Calculated properties

## Ga2AlF9 (P-3m1)
PBEsol results
mean electronic relative permittivity: 2.064
long-wavelength refractive index (mean over directions): 1.437
birefringence (extraordinary less ordinary index): 0.000

## Ga4Al2P3As3 (P1)
PBEsol+D3 results
remark: doubtful: it includes the strain energy of another functional's geometry
energy of mixing from Al2PAs and Ga2PAs in the R3m structure: 2.767 meV/atom

## In6TeSe3S2, atomically thin sheet
r²SCAN+D3(BJ) results
remark: doubtful
ionization energy: 6.4 eV

## Zn4HgS3Se2 (Cm), point defect Hg_Zn^{×} (site 4 of 4), 30-atom simulation cell
PBEsol results
mean outward shift of the defect site's first shell of neighbours: 0.174 Å
largest shift of a host atom: 0.175 Å

## ReMo3S8 (Pmm2), point defect Mo_i^{×}, 24 atoms per supercell, pure elements as reference
LDA results
remark: doubtful: it includes the strain energy of another functional's geometry
formation energy: 1.5 eV

## Hf2CSn MAX phase (P63/mmc), point defect Zr_Hf, dopant: Zr, 6.25%
PBE results
remark: doubtful
density of states within about 0.4 eV of the Fermi level: 0.313 states/eV per atom

## AlGa2As3 (11-20) surface (P3m1), 6.0 Å thin film
WC results
ionization energy: 5.1 eV

## monoclinic ZrO2 (001) surface (P21/c), 5.2 Å thin film
PBEsol results
electron affinity: 3.2 eV
lab value: ZrO2 (phase not stated): electron affinity 2.5 eV

## AlInCu (Fmmm)
PET-MAD-S 1.6 (machine-learned potential) results
formation energy: 0.0 eV/atom

## MnP-type CrP (Pnma)
r²SCAN results
remark: doubtful: it includes the strain energy of another functional's geometry
formation energy: -0.4 eV/atom
lab value: formation enthalpy -106.7 kJ/mol (298 K, relative to red phosphorus)

## L12 Ni3Fe
MEAM (force field) results
remark: doubtful: the cell and its end members may not have kept one structure
energy of mixing from Ni and Fe in the Fm-3m structure: -99.01 meV/atom

## RbCsO6Cl2 (R3m)
LDA results
remark: doubtful: it includes the strain energy of another functional's geometry
energy of mixing from RbO3Cl and CsO3Cl in the R3m structure: 6.644 meV/atom

## SrLa2O4 (Cmcm)
PBE results
lattice constant a: 3.579 Å
lattice constant b: 11.94 Å
lattice constant c: 11.58 Å
density: 5.764 g/cm³
mean distance to the nearest neighbour: 2.423 Å
mean distance from Sr to its 2 nearest neighbours: 2.460 Å

## Ru6MoNb (P4/mmm), point defect C_i^{×}, biaxial ε∥ = +2% on (001), 32 atoms/cell
PBE results
density of states within about 0.4 eV of the Fermi level: 0.927 states/eV per atom

## Ga2In2SSe3 (P3m1), point defect S_Se^{×} (site 1 of 3), biaxially strained by -0.5% in the (0001) plane, supercell of 32 atoms, pure-element chemical potentials
PET-MAD-S 1.6+D3(BJ) (machine-learned potential) results
formation energy: -0.3 eV

## Hf4TiS2Se8 (P3m1), neutral S-on-Hf antisite (site 1 of 4), 45-atom cell, from the pure elements
r²SCAN+D3(BJ)-ATM results
remark: doubtful: it includes the strain energy of another functional's geometry
formation energy: 6.1 eV